DFT results

Task: estimate the r2SCAN+rVV10 result for polar orthorhombic Hf0.5Zr0.5O2 (space group 29) with cation-site Sb at 6.25% and compensating O vacancies on 1.56% of the O sublattice (fully relaxed, one Hf15Zr15Sb2O63 special quasirandom structure (SQS), single-domain, x_1 along the long axis and x_3 along P, with P referenced to fluorite).
Answer: clamped-ion piezoelectric constant e33 0.65 C/m², internal-strain part of the piezoelectric constant e33 -1.95 C/m² and clamped-ion elastic constant C33 420 GPa

Q: What does r2SCAN+rVV10 give for polar orthorhombic Hf0.5Zr0.5O2 (space group 29) with cation-site Al at 6.25% and compensating O vacancies on 1.56% of the O sublattice ((001)-oriented film, ε = +2% (biaxial), one Hf15Zr15Al2O63 special quasirandom structure, monodomain, x1 along the long cell axis, x3 along P referenced to fluorite)?
A: The clamped-ion piezoelectric constant e33 is 0.49 C/m², the internal-strain part of the piezoelectric constant e33 is -2.30 C/m² and the clamped-ion elastic constant C33 is 423 GPa.

Task: estimate the r2SCAN+rVV10 result for zirconium-doped HfO2 in the polar Pca2_1 phase, Zr on 75% of cation sites (fully relaxed, one Zr24Hf8O64 special quasirandom structure (SQS), single-domain, x_1 along the long axis and x_3 along P, with P referenced to fluorite).
Answer: clamped-ion piezoelectric constant e33 0.65 C/m², internal-strain part of the piezoelectric constant e33 -2.24 C/m² and clamped-ion elastic constant C33 431 GPa

Task: estimate the r2SCAN+rVV10 result for polar orthorhombic HfO2 (space group 29) with cation-site Al at 6.25% and compensating O vacancies on 1.56% of the O sublattice ((001)-oriented film, ε = +2% (biaxial), one Hf30Al2O63 special quasirandom structure, monodomain, x1 along the long cell axis, x3 along P referenced to fluorite).
Answer: clamped-ion piezoelectric constant e33 0.49 C/m², internal-strain part of the piezoelectric constant e33 -2.28 C/m² and clamped-ion elastic constant C33 436 GPa

Q: What does r2SCAN+rVV10 give for wurtzite GaN with Sc on 41.7% of the cation sites ((0001) film at -1% biaxial strain, one quasi-random Ga28Sc20N48 cell, single domain)?
A: The clamped-ion piezoelectric constant e33 is -0.93 C/m², the internal-strain part of the piezoelectric constant e33 is 2.52 C/m² and the clamped-ion elastic constant C33 is 348 GPa.

Task: estimate the r2SCAN+rVV10 result for polar orthorhombic HfO2 (space group 29) with cation-site Ca at 3.12% and compensating O vacancies on 1.56% of the O sublattice ((111)-oriented film, ε = -2% (biaxial), one Hf31CaO63 special quasirandom structure, monodomain, x1 along the long cell axis, x3 along P referenced to fluorite).
Answer: clamped-ion piezoelectric constant e33 0.58 C/m², internal-strain part of the piezoelectric constant e33 -2.27 C/m² and clamped-ion elastic constant C33 467 GPa

Q: What does r2SCAN+rVV10 give for polar orthorhombic ZrO2 (space group 29) with cation-site Ca at 3.12% and compensating O vacancies on 1.56% of the O sublattice ((111)-oriented film, ε = +3% (biaxial), one Zr31CaO63 special quasirandom structure, monodomain, x1 along the long cell axis, x3 along P referenced to fluorite)?
A: The clamped-ion piezoelectric constant e33 is 0.56 C/m², the internal-strain part of the piezoelectric constant e33 is -1.87 C/m² and the clamped-ion elastic constant C33 is 404 GPa.

Task: estimate the r2SCAN+rVV10 result for polar orthorhombic (Pca21) Hf0.5Zr0.5O2 with Lu on 12.5% of the cation sites and Nb on 12.5% of the cation sites (fully relaxed, one Hf12Zr12Lu4Nb4O64 special quasirandom structure (SQS), single-domain, x_1 along the long axis and x_3 along P, with P referenced to fluorite).
Answer: clamped-ion piezoelectric constant e33 0.64 C/m², internal-strain part of the piezoelectric constant e33 -2.26 C/m² and clamped-ion elastic constant C33 431 GPa

Q: What does r2SCAN+rVV10 give for wurtzite Al0.75Sc0.25N with substitutional Mg on 18.8% of cations, charge-compensated by N vacancies on 6.25% of the N sublattice (unstressed single-domain crystal, disorder represented by a single Al27Sc12Mg9N45 quasirandom cell)?
A: The clamped-ion piezoelectric constant e33 is -0.10 C/m², the internal-strain part of the piezoelectric constant e33 is 3.84 C/m² and the clamped-ion elastic constant C33 is 305 GPa.

Task: estimate the r2SCAN+rVV10 result for wurtzite Al0.75Sc0.25N co-doped with Zn on 4.17% of cation sites and O on 4.17% of anion sites (unstressed single-domain crystal, disorder represented by a single Al34Sc12Zn2N46O2 quasirandom cell).
Answer: clamped-ion piezoelectric constant e33 -0.51 C/m², internal-strain part of the piezoelectric constant e33 2.76 C/m² and clamped-ion elastic constant C33 387 GPa

Task: estimate the r2SCAN+rVV10 result for wurtzite Al0.83Sc0.17N containing 33.3 at.% gallium relative to total cations (unstressed single-domain crystal, disorder represented by a single Al24Ga16Sc8N48 quasirandom cell).
Answer: clamped-ion piezoelectric constant e33 -0.67 C/m², internal-strain part of the piezoelectric constant e33 2.24 C/m² and clamped-ion elastic constant C33 417 GPa

Q: What does r2SCAN+rVV10 give for wurtzite GaN with Sr on 25% of the cation sites and Hf on 25% of the cation sites (stress-free, one quasi-random Ga24Sr12Hf12N48 cell, single domain)?
A: The clamped-ion piezoelectric constant e33 is -0.72 C/m², the internal-strain part of the piezoelectric constant e33 is 2.42 C/m² and the clamped-ion elastic constant C33 is 307 GPa.